DFT results

According to r²SCAN+rVV10, the band of the symmetric Rh-C stretch of CH3 bonded to two Rh (one mode per cell) at the reacting site after the step OMe* → O* + CH3* (earlier: OMe is adsorbed alone) on bare rhodium (111) substrate (cell area 1.0 nm²) (remark: such values missed their lab check in r2SCAN+rVV10; the product may have lower forms) has a harmonic wavenumber of 442 cm-1 and a harmonic wavenumber with D in place of H of 416 cm-1.
At the rev-vdW-DF2 level, the band of the rock of CH3 bonded to C (mixed with the O-C stretch of CH bonded to two C and O; the 2nd highest in wavenumber of 4 such; one mode per cell) at the reacting site after the step AlMe2(OiPr) → AlMe(OiPr)* + Me* on bare ruthenium (0001) substrate (cell area 1.0 nm²) (remark: such values missed their lab check in r2SCAN+rVV10; the product may have lower forms) shows a harmonic wavenumber of 1084 cm-1.
At the r²SCAN+rVV10 level, the band of the rock of NH2 bonded to Si (one mode per cell) at the reacting site after the step N-H* + HfCl4 → N-HfCl3* + HCl on (0001)-oriented β-Si$_3$N$_4$ with 6.0 NH$_2$ and 6.0 NH surface species per nm² (cell area 1.5 nm²) (remark: such values missed their lab check in r2SCAN+rVV10; the product may have lower forms; less sure, as it couples to atoms that were held) shows a harmonic wavenumber of 810 cm-1 and a harmonic wavenumber with D in place of H of 688 cm-1.
At the rev-vdW-DF2 level, the band of the bend of OH bonded to Al (the lower in wavenumber of 2 such; one mode per cell) at the reacting site after the step O-H* + MoO2Cl2 → O-MoO2Cl* + HCl on (10-10) face of AlN whose topmost Al atoms each carry one OH and whose topmost N atoms each carry one H (cell area 0.9 nm²) (remark: the product may have lower forms) shows a harmonic wavenumber of 675 cm-1.
According to r²SCAN+rVV10, the band of the bend of OH bonded to three La (mixed with the bend of OH bonded to Hf and two La; the 3rd highest in wavenumber of 3 such; 6 modes per cell) at the reacting site after the step O-H* + HfCl4 → O-HfCl3* + HCl on hexagonal La$_2$O$_3$(0001) hydroxylated to 10.0 OH groups per nm² (cell area 1.2 nm²) (remark: such values missed their lab check in r2SCAN+rVV10; one of several forms of this termination; the product may have lower forms; less sure, as it couples to atoms that were held) has a harmonic wavenumber (intensity-weighted mean) of 500 cm-1 and a harmonic wavenumber with D in place of H of 367 cm-1.
According to PBEsol at r²SCAN's lattice, the Vac$_{\mathrm{Sc}}$-H$_{\mathrm{i}}$ complex in cubic O$_3$Sc$_2$ (Ia-3, #206) (charge 0, C1 symmetry, local vibrational mode: the highest of 4, mainly a stretch of O-H) (remark: rough, as the stretch pulls hard on its neighbours) has a harmonic wavenumber of 3223 cm-1.
According to RPBE at r²SCAN's lattice, the As$_{\mathrm{Ga}}$-N$_{\mathrm{As}}$ complex in zinc-blende AsGa (F-43m, #216) (charge 0, C3v symmetry, local vibrational mode: the 2nd highest of 2) (remark: may lie within the host's longitudinal optical band) has a harmonic wavenumber (64-site cell, one k-point) of 295 cm-1.
At the r²SCAN+rVV10 level, the band of the symmetric C-O stretch of O bonded to C and Hf (mixed with the C-C stretch of C bonded to C and two O; one mode per cell) at the reacting site after the step OH* + CF3COOH → O2CCF3* + H2O on hydroxylated monoclinic HfO2(-111), with 2.3 terminal OH and 2.3 bridging OH per nm² (1.3 nm² cell) (remark: such values missed their lab check in r2SCAN+rVV10; the product may have lower forms) shows a harmonic wavenumber of 1462 cm-1 and a harmonic wavenumber with D in place of H of 1462 cm-1.
According to HSE06 at r²SCAN's lattice, the O$_{\mathrm{P}}$-Vac$_{\mathrm{Ga}}$ complex in zinc-blende GaP (charge -2, C3v symmetry, local vibrational mode: the highest of 2, 2-fold degenerate) (remark: the cell may be too small) has a harmonic wavenumber (64-site cell, one k-point) of 442 cm-1.
At the r²SCAN+rVV10 level, the band of the rock of CH3 bonded to N (the higher in wavenumber of 2 such; one mode per cell) at the reacting site after the step O-HfCl3* + Me2NNH2 → O-HfCl2(NHNMe2)* + HCl (earlier: HfCl4 binds at O-H and loses Cl as HCl) on OH-terminated α-cristobalite SiO$_2$(101) with 4.9 single Si-OH groups per nm² (cell area 1.6 nm²) (remark: such values missed their lab check in r2SCAN+rVV10; the product may have lower forms) shows a harmonic wavenumber of 1261 cm-1.
At the GGA-PBEsol level, the band of the antisymmetric deformation of SiH3 bonded to O (the lower in wavenumber of 2 such; one mode per cell) at the reacting site before the step O-SiH3* + H2O → O-SiH2(OH)* + H2 (earlier: SiH3(NiPr2) binds at O-H and loses NiPr2 as HNiPr2) on a-InGaZnO$_4$ (6.9 OH/nm²) (cell area 1.2 nm²) (remark: such values missed their lab check in r2SCAN+rVV10; one small patch, and a learned potential made the glass) shows a harmonic wavenumber of 882 cm-1.
According to RPBE at r²SCAN's lattice, the Li$_{\mathrm{Zn}}$-H$_{\mathrm{i}}$ complex in zinc-blende SeZn (F-43m, #216) (charge 0, C3v symmetry, local vibrational mode: the highest of 3, mainly a stretch of Se-H) (remark: the cell may be too small) has a harmonic wavenumber (64-site cell, one k-point) of 2236 cm-1.
According to r²SCAN, the O$_{\mathrm{S}}$-O$_{\mathrm{S}}$ complex in 2H-MoS$_2$ (2H polytype, at the measured lattice, charge 0, D3h symmetry, local vibrational mode: the highest of 4, shared by the defect's O and O) has a harmonic wavenumber of 663 cm-1 and a harmonic wavenumber (¹⁸O in place of ¹⁶O at both of the defect's O) of 626 cm-1.
At the GGA-PBEsol level, the band of the symmetric Si-C stretch of CH3 bonded to Mo and Si (one mode per cell) at the reacting site after the step SiMe3(NMe2) → SiMe3* + NMe2* on bare molybdenum (110) substrate (cell area 1.1 nm²) (remark: such values missed their lab check in r2SCAN+rVV10; the product may have lower forms) shows a harmonic wavenumber of 583 cm-1.
At the RPBE at r²SCAN's lattice level, the Be$_{\mathrm{Ga}}$-Mn$_{\mathrm{Ga}}$ complex in α-GaN (charge +1, Cs symmetry, local vibrational mode: the highest of 3 found about its light atoms, in a phonon gap) (remark: its lab check passed, but had no case like this) shows a harmonic wavenumber of 465 cm-1.
At the GGA-PBEsol level, the band of the symmetric Mo-O stretch of O bonded to Cu and Mo (one mode per cell) at the reacting site after the step MoO2Cl2 → MoO2Cl* + Cl* on bare copper (111) substrate (cell area 0.9 nm²) (remark: such values missed their lab check in r2SCAN+rVV10; the product may have lower forms) shows a harmonic wavenumber of 874 cm-1.
At the PBEsol at r²SCAN's lattice level, the P$_{\mathrm{Si}}$-P$_{\mathrm{Si}}$ complex in N$_2$OSi$_2$ (Cmc2$_1$, #36) (charge 0, C1 symmetry, local vibrational mode: the highest of 2, mainly a stretch of N-P) (remark: its lab check passed, but had no case like this) shows a harmonic wavenumber of 1279 cm-1.
At the r²SCAN level, Si on Ge's site next to Y on Ge's site in alpha-quartz GeO2 (P3121) (charge -1, C1 symmetry, local vibrational mode: the 7th highest of 7, in a phonon gap) (remark: its lab check passed, but had no case like this; the structure may be metastable in r2SCAN) shows a harmonic wavenumber of 362 cm-1 and a harmonic wavenumber (³⁰Si in place of ²⁸Si at the defect's Si) of 360 cm-1.
At the HSE06 at r²SCAN's lattice level, the Li$_{\mathrm{Ga}}$-Si$_{\mathrm{Ga}}$ complex in beta-Ga$_2$O$_3$ (charge -1, at a 4-fold site of Ga and a 6-fold site of Ga, C1 symmetry, local vibrational mode: the 3rd highest of 4, mainly a stretch of O-Si) (remark: its lab check passed, but had no case like this) shows a harmonic wavenumber of 869 cm-1.
At the r²SCAN+rVV10 level, the band of the symmetric As-H stretch of AsH2 bonded to Si (one mode per cell) at the reacting site after the step AsH3(g) → AsH2* + H* (at the two atoms of one dimer (bare Si and bare Si)) on clean Si$_{0.75}$Ge$_{0.25}$(001)(2×1) (cell area 2.4 nm²) (remark: the product may have lower forms) shows a harmonic wavenumber of 2129 cm-1, an anharmonic wavenumber (Morse estimate) of 2047 cm-1 and a harmonic wavenumber with D in place of H of 1515 cm-1.
According to GGA-PBEsol, the band of the antisymmetric B-H stretch of BH2 bonded to two Ge (one mode per cell) at the reacting site after the step BH3(g) → BH2* + H* (at the two atoms of one dimer (bare Ge and bare Ge)) on clean Ge(001)-2×1 (2.6 nm² cell) (remark: other bonds also changed, which the equation doesn't show; the product may have lower forms) has a harmonic wavenumber of 2523 cm-1.
According to r²SCAN+rVV10, the band of the umbrella of CH3 bonded to C (6 modes per cell) at the reacting site after the step Si-H* + Mo(NtBu)2(NMe2)2 → Si-Mo(NtBu)2(NMe2)* + HNMe2 on 2×1-reconstructed (100) face of silicon with one hydrogen atom chemisorbed on every dimer atom (cell area 1.2 nm²) (remark: the product may have lower forms) has a harmonic wavenumber (intensity-weighted mean) of 1369 cm-1 and a harmonic wavenumber with D in place of H of 1039 cm-1.
At the HSE06 at r²SCAN's lattice level, the P$_{\mathrm{Te}}$-P$_{\mathrm{Te}}$ complex in zinc-blende CdTe (F-43m, #216) (charge +1, C2v symmetry, local vibrational mode: the 2nd highest of 5, shared by the defect's P and P) shows a harmonic wavenumber (64-site cell, one k-point) of 310 cm-1.
According to PBEsol at r²SCAN's lattice, the Mg$_{\mathrm{Si}}$-F$_{\mathrm{i}}$ complex in 4H-CSi (P6$_3$mc, #186) (4H polytype, charge +1, C1 but nearly Cs symmetry, local vibrational mode: the 2nd highest of 5, mostly of atoms other than the defect's F and Mg, in a phonon gap) (remark: its lab check passed, but had no case like this; the ground state's spin is unsure) has a harmonic wavenumber of 678 cm-1.
At the rev-vdW-DF2 level, the band of the bend of CH bonded to two C and Pt (mixed with the bend of CH bonded to two C and Ir; the 4th highest in wavenumber of 4 such; one mode per cell) at the reacting site after the step Pt(MeCp)Me3 → Pt(MeCp)Me2* + Me* on bare iridium (111) substrate (cell area 1.0 nm²) (remark: such values missed their lab check in r2SCAN+rVV10; other bonds also changed, which the equation doesn't show; the product may have lower forms) shows a harmonic wavenumber of 840 cm-1.
At the rev-vdW-DF2 level, the band of the bend of SiH bonded to three Ge (2 modes per cell) at the reacting site before the step Si-H* + Hf(NEtMe)4 → Si-Hf(NEtMe)3* + HNEtMe on Si$_{0.5}$Ge$_{0.5}$(100)-(2×1):H (one H bonded to each dimer atom) (cell area 1.2 nm²) (remark: one random arrangement of the alloy) shows a harmonic wavenumber (intensity-weighted mean) of 577 cm-1.
At the GGA-PBEsol level, the band of the O-H stretch of OH bonded to three Al (one mode per cell) at the reacting site after the step O-H* + HfCl4 → O-HfCl3* + HCl on hydroxylated alpha-Al$_2$O$_3$ (1-102) carrying 4.1 × 10¹⁴ terminal and 4.1 × 10¹⁴ bridging OH per cm² (cell area 1.2 nm²) (remark: such values missed their lab check in r2SCAN+rVV10; the product may have lower forms) shows a harmonic wavenumber of 3654 cm-1.
According to r²SCAN, the Li$_{\mathrm{Zn}}$-Si$_{\mathrm{Zn}}$ complex in wurtzite OZn (P6$_3$mc, #186) (charge +1, Cs symmetry, local vibrational mode: the 6th highest of 8 found about its light atoms, in a phonon gap) (remark: its lab check passed, but had no case like this; further local modes may be missing) has a harmonic wavenumber of 351 cm-1 and a harmonic wavenumber (¹⁸O in place of ¹⁶O at an O 1.95 Å from the defect's Li) of 344 cm-1.
At the rev-vdW-DF2 level, the band of the rock of CH3 bonded to Si (mixed with the antisymmetric Si-C stretch of CH3 bonded to Si; the 2nd highest in wavenumber of 3 such; one mode per cell) at the reacting site after the step SiMe3Cl → SiMe3* + Cl* on bare TiN(100) surface with no adsorbates (cell area 1.2 nm²) (remark: such values missed their lab check in r2SCAN+rVV10; the product may have lower forms) shows a harmonic wavenumber of 722 cm-1.